InB3O6 in C2, #5 by r2SCAN -> highest polar longitudinal optical phonon frequency 1576 1/cm
FeHC5O4 in C2/m, #12 by r2SCAN+U and HSE06 -> highest polar longitudinal optical phonon frequency 3214 1/cm
K2GeAs2 in Ibam, #72 by r2SCAN and r2SCAN+rVV10 -> highest polar longitudinal optical phonon frequency 274 1/cm
Ca3BiP in Pnma by r2SCAN and r2SCAN+rVV10 -> highest polar longitudinal optical phonon frequency 345 1/cm
FeTi(PO4)2 in P21/m, #11 by r2SCAN+U and HSE06 -> highest polar longitudinal optical phonon frequency 1299 1/cm
Y2In2SeS3 in P3m1, #156 by r2SCAN and r2SCAN+rVV10 -> highest polar longitudinal optical phonon frequency 305 1/cm
barium hexathiohypodiphosphate (Ba2P2S6) in P21/c, #14 by r2SCAN and r2SCAN+rVV10 -> highest polar longitudinal optical phonon frequency 623 1/cm
tellurium dioxide (TeO2) in Fdd2, #43 by r2SCAN -> highest polar longitudinal optical phonon frequency 749 1/cm
Al2(CN2)3 in R-3c, #167 by r2SCAN -> highest polar longitudinal optical phonon frequency 2310 1/cm
K2SrTa2O7 in I4/mmm by r2SCAN -> highest polar longitudinal optical phonon frequency 821 1/cm
Ni2Sc2O7 in Fd-3m by r2SCAN+U -> highest polar longitudinal optical phonon frequency 725 1/cm
HfSnS4 in P2/m, #10 by r2SCAN and r2SCAN+rVV10 -> highest polar longitudinal optical phonon frequency 342 1/cm
BaCaZnS3 in Cmcm by r2SCAN -> highest polar longitudinal optical phonon frequency 337 1/cm
BaNd2BeO5 in P21/c by r2SCAN -> highest polar longitudinal optical phonon frequency 840 1/cm
BiIn2GaS6 in P21/m, #11 by r2SCAN and r2SCAN+rVV10 -> highest polar longitudinal optical phonon frequency 414 1/cm
TiPtSi in F-43m, #216 by r2SCAN -> highest polar longitudinal optical phonon frequency 295 1/cm
Ta2Ni3Se8 in Pbam, #55 by r2SCAN -> highest polar longitudinal optical phonon frequency 308 1/cm
YNbPt2Sn2 in Pmn21, #31 by r2SCAN -> highest polar longitudinal optical phonon frequency 235 1/cm
C4H8Br2CdN8 in P21/c, #14 by r2SCAN and r2SCAN+rVV10 -> highest polar longitudinal optical phonon frequency 3616 1/cm
Zn3CoAl8O16 in P-4m2, #115 by r2SCAN+U and HSE06 -> highest polar longitudinal optical phonon frequency 835 1/cm
Bi12MnO20 in C2 by r2SCAN+U and PBEsol+U -> highest polar longitudinal optical phonon frequency 706 1/cm
Y3CuSiSe7 in P63, #173 by r2SCAN -> highest polar longitudinal optical phonon frequency 450 1/cm
Rb2HgO2 in I4/mmm, #139 by r2SCAN -> highest polar longitudinal optical phonon frequency 689 1/cm
PdAsO4 in Cm, #8 by PBEsol+U -> highest polar longitudinal optical phonon frequency 732 1/cm
beta-copper(I) tetrachloroaluminate by r2SCAN and r2SCAN+rVV10 -> highest polar longitudinal optical phonon frequency 522 1/cm
Sr4BiAsO in I4mm, #107 by r2SCAN and r2SCAN+rVV10 -> highest polar longitudinal optical phonon frequency 356 1/cm
BaCu2GeSe4 in P3121, #152 by r2SCAN and r2SCAN+rVV10 -> highest polar longitudinal optical phonon frequency 283 1/cm
La2GeI2 in P-3m1 by r2SCAN and r2SCAN+rVV10 -> highest polar longitudinal optical phonon frequency 194 1/cm
SrBi2Nb2O9 in Cmc21 by r2SCAN -> highest polar longitudinal optical phonon frequency 885 1/cm
Ni3O4 in Cmmm, #65 by PBEsol+U -> highest polar longitudinal optical phonon frequency 659 1/cm
BiTeSe in C2/m, #12 by r2SCAN and r2SCAN+rVV10 -> highest polar longitudinal optical phonon frequency 190 1/cm
Tl2P2S6 in Immm, #71 by r2SCAN -> highest polar longitudinal optical phonon frequency 669 1/cm